Simulation summary

compound	space group	case	theory	remark	result
TaPd$_6$Te	P4/mmm, no. 123	neutral palladium vacancy (V$_\text{Pd}$) (next to 8 Pd, 2 Ta and 2 Te), 32-atom supercell	PBEsol	-	density of states within about 0.4 eV of the Fermi level 0.523 states/eV per atom
Heusler NbCo$_2$Al	-	(110) facet, t$_{film}$ = 6.3 Å	PBEsol	doubtful	largest spin moment on one atom 0.281 μB